formula & case & functional & remark & result \\
\hline
Al(acac) adsorbed on Al/Cu-terminated η2-CuAl(001) (axes b < c < a) & acac: acetylacetonate & rev-vdW-DF2 & - & net Bader charge on the adsorbate -1.27 e; work function change on adsorption (one adsorbate per 1.23 nm²) -0.33 eV; highest harmonic wavenumber of the adsorbate 3060 cm-1 \\
CH3CH2I adsorbed on Ru(0001) precovered with 5.9 Cl per nm² & 1.02 nm² cell & rev-vdW-DF2 & - & net Bader charge on the adsorbate 0.23 e; work function change on adsorption -0.83 eV; highest harmonic wavenumber of the adsorbate 3089 cm-1 \\
MoBr adsorbed on the Si-terminated Mo3Si(110) surface precovered with 17.7 Si atoms/nm² & supercell area of 1.35 nm² & rev-vdW-DF2 & the surface itself rearranges; an adsorbed state may be short-lived; the search may have missed a lower arrangement of the layer & net Bader charge on the adsorbate 0.00 e; work function change on adsorption 0.28 eV; highest harmonic wavenumber of the adsorbate 256 cm-1 \\
Si0.5Ge0.5(100) with OH on each dimer's Si and H on its Ge, on alternate sides of the row, with adsorbed SiH2I2 & non-dissociative adsorption, θ = 0.82 nm⁻² & r2SCAN+rVV10 & one random arrangement of the alloy; at best metastable, as a reacted form is lower in r2SCAN+rVV10 & net Bader charge on the adsorbate 0.03 e; vacuum level shift on adsorption 0.09 eV \\
SiH2Cl2 on Si-terminated tetragonal WSi2(112) in the presence of preadsorbed oxygen (14.5 × 10¹⁴ atoms/cm²) & supercell area of 1.24 nm² & rev-vdW-DF2 & the surface itself rearranges; it may split as it lands; the layer has a lower arrangement that the search missed; may include a further rebuilding of the surface & net Bader charge on the adsorbate 0.05 e; work function change on adsorption -0.64 eV; highest harmonic wavenumber of the adsorbate 2233 cm-1 \\
Al(CH3CH(CH2)CH3)Br adsorbed on Al-terminated D023-ZrAl3(110) & - & rev-vdW-DF2 & - & net Bader charge on the adsorbate -0.58 e; work function change on adsorption (one adsorbate per 1.47 nm²) 0.01 eV; highest harmonic wavenumber of the adsorbate 2999 cm-1 \\
H adatom on the mixed Ru/Si-terminated (110) surface of CsCl-type RuSi with 5.1 I per nm² preadsorbed & supercell area of 0.97 nm² & rev-vdW-DF2 & the layer rearranges into a higher form than its reference, and a lower one may exist & net Bader charge on the adsorbate -0.13 e; work function change on adsorption 0.16 eV; highest harmonic wavenumber of the adsorbate 1900 cm-1 \\
Rh(CO)2 adsorbed on Al/Rh-terminated RhAl(110) precovered with 11.9 Al per nm² & 1.01 nm² cell & rev-vdW-DF2 & - & net Bader charge on the adsorbate -2.18 e; work function change on adsorption 0.34 eV; highest harmonic wavenumber of the adsorbate 2002 cm-1 \\
Zn(C2H5)2/Cu(110) (clean surface) & non-dissociative adsorption, θ = 0.93 nm⁻² & r2SCAN+rVV10 & - & net Bader charge on the adsorbate -0.10 e; work function change on adsorption -0.53 eV \\
CH2C(CH2)NCHC adsorbed on the Si-terminated NiSi2(111) surface precovered with 15.6 Si atoms/nm² & supercell area of 1.15 nm² & rev-vdW-DF2 & the surface itself rearranges & net Bader charge on the adsorbate -2.65 e; work function change on adsorption -0.43 eV; highest harmonic wavenumber of the adsorbate 3044 cm-1 \\
TaCl5 adsorbed on monolayer WS2 (freestanding) & non-dissociative adsorption, θ = 0.72 nm⁻² & r2SCAN+rVV10 & - & net Bader charge on the adsorbate -0.01 e; vacuum level shift on adsorption -0.05 eV \\
SiH2I2 on the Si-terminated (10-12) surface of TaSi2 precovered with 9.2 Cl/nm² & supercell area of 1.53 nm² & rev-vdW-DF2 & the surface itself rearranges; the layer rearranges into a lower form than its reference; it may split as it lands; may include a further rebuilding of the surface; the layer is metastable & net Bader charge on the adsorbate 0.04 e; work function change on adsorption 0.03 eV; highest harmonic wavenumber of the adsorbate 2207 cm-1 \\